Calculated properties

HSE06 predicts that a defect pair of a boron dopant on a gallium site and fluorine in an interstitial position in wurtzite gallium mononitride [No. 186] (charge 0, spin 1/2, about Cs symmetry, nucleus: Ga with 4 N at 1.94 to 1.96 Å, 2.97 Å from the atom with the most spin, mean of 2 alike) (remark: the isotropic part lacks core polarization) has a ⁶⁹Ga principal hyperfine coupling constant (smallest in magnitude) of -2.46 MHz, a ⁶⁹Ga A-tensor eigenvalue of intermediate magnitude of -4.07 MHz and a principal value of A(⁶⁹Ga) with the greatest magnitude of -4.32 MHz.
TASK on r²SCAN geometries predicts that ZnTe (space group F-43m) doped with 5.6×10²⁰ cm⁻³ Br occupying 3.12% of the Te sublattice (periodic impurity array (q = 0), undoped r2SCAN+rVV10 latt. params., w/o SOC) (remark: not checked against measurements) has a L-valley offset from the conduction band edge in the undoped material of 0.259 eV and a shift of the L-point conduction band valley relative to EC after doping of 0.200 eV.
PBEsol on HSE06 geometries gives a defect pair of a sodium dopant on a magnesium site and a vacant magnesium site in cubic magnesium monoxide [No. 225] (charge +1, spin 2, about C2v symmetry, nucleus: Na with 6 O at 2.21 to 2.25 Å, part of the defect, 2.25 Å from the atom with the most spin) an e²qQ/h for ²³Na of -1.14 MHz and a spin-up minus spin-down electron count in the atom's Voronoi cell of -0.002 electrons.
PBEsol gives the band of the free O-H stretch of weakly hydrogen-bonded OH2 bonded to Y (one mode per cell) at the reacting site after the step Y-O-H* + HfCl4 → Y-O-HfCl3* + HCl (earlier: YCp3 binds at O-H and loses Cp as CpH, then H2O replaces the grafted group's Cp with OH, releasing CpH (twice)) on (101)-oriented alpha-cristobalite SiO2 with 4.9 Q3 Si-OH surface sites per nm² (1.6 nm² supercell) (remark: such values missed their lab check in r2SCAN+rVV10; another conformer than in r2SCAN+rVV10; one OH had gained or lost an atom beforehand, which the equation doesn't show; the product may have lower forms) a harmonic frequency of 3429 1/cm.
HSE06 ΔSCF on r²SCAN+rVV10 geometries gives a Mo atom (bonded to 2 O and 2 Cl, and to 2 O of the surface) of intact adsorbed MoO2Cl2 on clean β-Ga2O3(010) surface (adsorbed at a surface density of 0.73 × 10¹⁴ per cm²) (remark: its lab check passed, but had no case like this; the surface is metastable, as it has a lower form; its calibration, in a metal, may not carry over; at best metastable, as a reacted form is lower; less sure, as electrons probably drifted into a level that the hole pulls down; functionals disagree widely; less sure for a transition metal in a compound) a Mo 3d5/2 binding energy (referenced to the vacuum level of the adsorbate-free surface, calibrated to one measured line) of 239.20 eV.
r²SCAN+rVV10//rev-vdW-DF2 predicts that solid Ti(C15H27N2)(C7H7) (C15H27N2 has SMILES CC(C)(C)c1nc(C(C)(C)C)c(C(C)(C)C)[n-]1, C7H7 has SMILES C1=CC=C[CH-]C=C1) (hypothetical molecular crystal, P21/c, primitive cell containing 4 f.u., structure prototype: the Zr analog) (remark: the same calculation in rev-vdW-DF2 missed its lab check on differences between like compounds) has a sublimation energy at 0 K without ZPE of 132.1 kJ mol⁻¹ and a latent heat of sublimation at 298 K, estimated by subtracting 2RT from the static energy of 127.1 kJ mol⁻¹.
binary-encounter-Bethe (BEB) theory on G0W0 levels//ωB97X-D3(BJ) predicts that gaseous CdBr2 (name: cadmium dibromide) (remark: not checked against measurements) has an electron-impact total ionization cross section (TICS) at 100 eV of 12.2 Å², an electron-impact total ionization cross section (TICS) at 200 eV of 9.50 Å², an electron-impact total ionization cross section (TICS) at 500 eV of 5.58 Å² and an electron-impact total ionization cross section (TICS) at 1000 eV of 3.39 Å².
RPBE on rescaled r²SCAN geometries gives an added oxygen atom in amorphous TiB2 (single configuration, highest saddle point along the easiest infinite (percolating) pathway, B/Ti/Ti/Ti neighbours at 1.45/1.95/2.06/2.43 Å, no zero-point correction) (remark: not checked against measurements; the glass itself settled at a site, which makes this unsure; the glass itself settled at a saddle, which makes this unsure; a most stable site has a host atom moved to another place, and a lower one may have been missed; an unconverged hop may be higher; a lower path may have been missed; for H in metallic glasses such barriers are mostly above the measured ones; a learned potential made the glass) an Ea for diffusion of 4.37 eV.